{"compound": "Ba4Si2SeS7", "space_group": "P1", "method": "DFT (PBEsol)", "static dielectric constant": 14.2}